Calculated properties

oxygen vacancy with incorporated hydrogen near the interface between amorphous Al2O3 and the amorphous In3GaZn2O8 beneath it, 0.4 angstroms inside the Al2O3 (amorphous) from interface 2 by TASK (remark: one site in one model; one charge is only metastable; the passivant doesn't stay bonded at the defect; a nearby site is lower; a lower state of another sort isn't counted; includes a wider rearrangement of the stack; its depth differs with its charge; the same calculation in HSE06 missed its lab check) -> transition level above valence band of amorphous In3GaZn2O8 (+3/+2) 2.51 eV
gas-phase dissociative ionization e⁻ + InMe2(OH2) → InMe2 + H2O⁺ + 2 e⁻ by CCSD(T)//ωB97X-D3(BJ) (remark: not checked against measurements) -> thermochemical threshold energy at 0 K 12.83 eV
gas-phase reaction V(OiPr)4 + NH3 → V(NH2)(OiPr)3 + iPrOH by transition-state theory on ωB97M(2)//PBE0-D3(BJ) (remark: not checked against measurements; the barrier from the reactants' complex may be much higher) -> log10 of the rate per molecule in s⁻¹ under 100 Pa of the co-reactant (200 °C) -6.1, log10 of the rate per molecule in s⁻¹ under 100 Pa of the co-reactant (300 °C) -4.7, log10 of the rate per molecule in s⁻¹ under 100 Pa of the co-reactant (400 °C) -3.7
Ge(NH2)3 + Cl⁻ channel of DEA to gaseous GeCl(NH2)3 by ωB97M-V//ωB97X-D3(BJ) (remark: not checked against measurements) -> thermochemical threshold energy at 0 K 0.69 eV